First-principles data

polar o-HfO$_2$ with 6.25% of the cations replaced by Dy and 1.56% of the O sites left vacant as compensation, stress-free, Hf$_{30}$Dy$_2$O$_{63}$ SQS supercell, one configuration by r²SCAN (remark: not checked against measurements) → lattice constant a 5.264 Å, lattice constant b 5.047 Å, lattice constant c 5.089 Å